Calculated properties

| Formula | Space group | Case | Theory | Remark | (-1/0) charge transition level above the VBM [eV] | (-1/0) charge transition level below the CBM [eV] |
|---|---|---|---|---|---|---|
| zincblende cadmium(II) telluride | F-43m, #216 | point defect Co_Cd | r²SCAN+rVV10 with HSE06 band edges | spin-orbit coupling matters here, and is left out; less sure for a partly filled d or f shell; a charge may not be stable; this method missed its lab check | 1.46 | 0.11 |